At the PBE level, InOBr (No. 59) shows a volume of 25 Å³/atom.

At the r²SCAN+U level, MnCoMgO4 (No. 74) shows a volume of 10 Å³/atom.

According to r2SCAN, MnBaON (No. 129) has a volume of 15 Å³/atom.

According to r2SCAN, Al4Fe5Mn2V2 (No. 63) has a volume of 12 Å³/atom.

According to LDA, Er5Si2Sb2 (Cmce) has a volume of 23 Å³/atom.

At the r2SCAN level, Ga4PdMn (No. 125) shows a volume of 16 Å³/atom.

According to r2SCAN, BeCuTl2F6 (No. 11) has a volume of 17 Å³/atom.

According to PBE, PtPbF6 (No. 148) has a volume of 14 Å³/atom.

At the r2SCAN level, Bi5MgDy4 (No. 164) shows a volume of 31 Å³/atom.

According to r2SCAN, LuCuGe (P63/mmc) (no spin) has a volume of 18 Å³/atom.

At the r²SCAN+rVV10 level, Cu4CaP2 (No. 166) shows a volume of 15 Å³/atom.

At the r2SCAN level, Ir3Ru3Th2B4 (No. 191) shows a volume of 14 Å³/atom.